* Ca2Ir4LiSi3 in P-4m2: AM05 cell volume per atom 16.3 A^3/atom